Task: estimate the r²SCAN result for a N_C center in 4H-silicon carbide (4H polytype, charge +1, C3v symmetry, atom: the defect's N, with 4 Si as neighbours).
Answer: Einstein frequency along the stiffest axis (all other atoms fixed) 600 cm^-1, single-atom vibrational frequency along the axis of intermediate stiffness with all other atoms frozen 598 cm^-1 and Einstein-oscillator wavenumber ν̃_E for one atom vibrating along its axis of smallest force constant in an otherwise rigid lattice 596 cm^-1

Task: estimate the r²SCAN result for N_O-Si_Ga in InGaZnO4 (IGZO) (P2/m, no. 10) (Ga and Zn ordered in rows, charge +2, C1 symmetry, atom: the defect's Si, with 4 O and 1 N as neighbours).
Answer: Einstein frequency along the stiffest axis (all other atoms fixed) 659 cm^-1, single-atom vibrational frequency along the axis of intermediate stiffness with all other atoms frozen 644 cm^-1 and Einstein-oscillator wavenumber ν̃_E for one atom vibrating along its axis of smallest force constant in an otherwise rigid lattice 465 cm^-1

Q: What does r²SCAN give for Nb_Mo-H_i in 2H-molybdenum disulphide (2H polytype, at the measured lattice, charge 0, Cs symmetry, atom: the defect's H, with 1 S as neighbours) (remark: the structure may be metastable in r2SCAN)?
A: The Einstein frequency along the stiffest axis (all other atoms fixed) is 2454 cm^-1, the single-atom vibrational frequency along the axis of intermediate stiffness with all other atoms frozen is 502 cm^-1 and the Einstein-oscillator wavenumber ν̃_E for one atom vibrating along its axis of smallest force constant in an otherwise rigid lattice is 436 cm^-1.

Task: estimate the r²SCAN result for a H_i center in CuAu-I ordered As2GaIn (In and Ga in alternate (001) planes (the real alloy is mostly random), charge +1, Cs symmetry, atom: the defect's H, with 1 As as neighbours).
Answer: Einstein frequency along the stiffest axis (all other atoms fixed) 1997 cm^-1, single-atom vibrational frequency along the axis of intermediate stiffness with all other atoms frozen 455 cm^-1 and Einstein-oscillator wavenumber ν̃_E for one atom vibrating along its axis of smallest force constant in an otherwise rigid lattice 399 cm^-1

Q: What does HSE06 at r²SCAN's lattice give for F on O's site in Si2N2O (Cmc21) (charge +1, Cs symmetry, atom: the defect's F, with 2 Si as neighbours)?
A: The Einstein frequency along the stiffest axis (all other atoms fixed) is 457 cm^-1.

Q: What does r²SCAN give for F_O-Ti_Hf in zircon-type hafnium orthosilicate (charge +1, Cs symmetry, atom: the defect's F, with 1 Si and 1 Hf as neighbours)?
A: The Einstein frequency along the stiffest axis (all other atoms fixed) is 628 cm^-1, the single-atom vibrational frequency along the axis of intermediate stiffness with all other atoms frozen is 292 cm^-1 and the Einstein-oscillator wavenumber ν̃_E for one atom vibrating along its axis of smallest force constant in an otherwise rigid lattice is 220 cm^-1.

Task: estimate the r²SCAN result for a C_Si center in beta-silicon nitride (P63/m, no. 176) (charge 0, Cs symmetry, atom: the defect's C, with 4 N as neighbours).
Answer: Einstein frequency along the stiffest axis (all other atoms fixed) 782 cm^-1, single-atom vibrational frequency along the axis of intermediate stiffness with all other atoms frozen 766 cm^-1 and Einstein-oscillator wavenumber ν̃_E for one atom vibrating along its axis of smallest force constant in an otherwise rigid lattice 734 cm^-1

Task: estimate the r²SCAN result for Si_Hf-Si_Hf in monoclinic hafnia (charge -2, C1 symmetry, atom: the defect's Si with the longer distance to its nearest O, with 3 O as neighbours).
Answer: Einstein frequency along the stiffest axis (all other atoms fixed) 453 cm^-1, single-atom vibrational frequency along the axis of intermediate stiffness with all other atoms frozen 404 cm^-1 and Einstein-oscillator wavenumber ν̃_E for one atom vibrating along its axis of smallest force constant in an otherwise rigid lattice 377 cm^-1

Task: estimate the r²SCAN result for C_Al-Vac_O in α-aluminum oxide (R-3c, no. 167) (charge +3, C1 symmetry, atom: the defect's C, with 3 O as neighbours).
Answer: Einstein frequency along the stiffest axis (all other atoms fixed) 1294 cm^-1, single-atom vibrational frequency along the axis of intermediate stiffness with all other atoms frozen 1259 cm^-1 and Einstein-oscillator wavenumber ν̃_E for one atom vibrating along its axis of smallest force constant in an otherwise rigid lattice 712 cm^-1

Task: estimate the r²SCAN result for a C_i center in zinc-blende GeSi (an ordered alloy, charge +1, C2v symmetry, atom: the defect's C, with 2 Si and 1 Ge as neighbours).
Answer: Einstein frequency along the stiffest axis (all other atoms fixed) 802 cm^-1, single-atom vibrational frequency along the axis of intermediate stiffness with all other atoms frozen 681 cm^-1 and Einstein-oscillator wavenumber ν̃_E for one atom vibrating along its axis of smallest force constant in an otherwise rigid lattice 282 cm^-1

Q: What does r²SCAN give for Al_Si-H_i in diamond cubic silicon (Fd-3m, no. 227) (charge 0, Cs symmetry, atom: the defect's Al, with 1 H and 3 Si as neighbours)?
A: The Einstein frequency along the stiffest axis (all other atoms fixed) is 375 cm^-1, the single-atom vibrational frequency along the axis of intermediate stiffness with all other atoms frozen is 371 cm^-1 and the Einstein-oscillator wavenumber ν̃_E for one atom vibrating along its axis of smallest force constant in an otherwise rigid lattice is 274 cm^-1.

Q: What does r²SCAN give for C_O-Sn_Ga in β-gallium(III) oxide (C2/m, no. 12) (charge +1, at a 3-fold site of O and a 6-fold site of Ga, Cs symmetry, atom: the defect's C, with 1 O, 2 Ga and 1 Sn as neighbours)?
A: The Einstein frequency along the stiffest axis (all other atoms fixed) is 809 cm^-1, the single-atom vibrational frequency along the axis of intermediate stiffness with all other atoms frozen is 759 cm^-1 and the Einstein-oscillator wavenumber ν̃_E for one atom vibrating along its axis of smallest force constant in an otherwise rigid lattice is 614 cm^-1.

Task: estimate the r²SCAN result for O_N-H_i in wurtzite gallium(III) nitride (P63mc, no. 186) (charge 0, Cs symmetry, atom: the defect's O, with 4 Ga and 1 H as neighbours).
Answer: Einstein frequency along the stiffest axis (all other atoms fixed) 538 cm^-1, single-atom vibrational frequency along the axis of intermediate stiffness with all other atoms frozen 491 cm^-1 and Einstein-oscillator wavenumber ν̃_E for one atom vibrating along its axis of smallest force constant in an otherwise rigid lattice 314 cm^-1

Task: estimate the r²SCAN result for C_O-F_i in quartz (silicon dioxide) (P3221, no. 154) (charge -1, C1 symmetry, atom: the defect's C, with 1 F and 2 Si as neighbours).
Answer: Einstein frequency along the stiffest axis (all other atoms fixed) 1113 cm^-1, single-atom vibrational frequency along the axis of intermediate stiffness with all other atoms frozen 813 cm^-1 and Einstein-oscillator wavenumber ν̃_E for one atom vibrating along its axis of smallest force constant in an otherwise rigid lattice 308 cm^-1

Task: estimate the r²SCAN result for N on O's site next to Ta on Zr's site in monoclinic ZrO2 (P21/c) (charge 0, at a 4-fold site of O, C1 symmetry, atom: the defect's N, with 1 Ta, 3 Zr and 3 O as neighbours).
Answer: Einstein frequency along the stiffest axis (all other atoms fixed) 695 cm^-1, single-atom vibrational frequency along the axis of intermediate stiffness with all other atoms frozen 538 cm^-1 and Einstein-oscillator wavenumber ν̃_E for one atom vibrating along its axis of smallest force constant in an otherwise rigid lattice 486 cm^-1

Q: What does r²SCAN give for interstitial H next to interstitial O in HfZrO4 (Pc) (polar orthorhombic phase, Hf and Zr in alternate (001) planes, charge -1, at a 3-fold site of O, C1 symmetry, atom: the defect's O, with 1 H, 1 Hf, 2 Zr and 4 O as neighbours) (remark: further local modes may be missing)?
A: The Einstein frequency along the stiffest axis (all other atoms fixed) is 905 cm^-1, the single-atom vibrational frequency along the axis of intermediate stiffness with all other atoms frozen is 560 cm^-1 and the Einstein-oscillator wavenumber ν̃_E for one atom vibrating along its axis of smallest force constant in an otherwise rigid lattice is 439 cm^-1.

Task: estimate the r²SCAN result for C on O's site next to Zn on In's site in bixbyite In2O3 (Ia-3) (charge +3, C1 symmetry, atom: the defect's C, with 2 O and 1 Zn as neighbours).
Answer: Einstein frequency along the stiffest axis (all other atoms fixed) 1121 cm^-1, single-atom vibrational frequency along the axis of intermediate stiffness with all other atoms frozen 1060 cm^-1 and Einstein-oscillator wavenumber ν̃_E for one atom vibrating along its axis of smallest force constant in an otherwise rigid lattice 356 cm^-1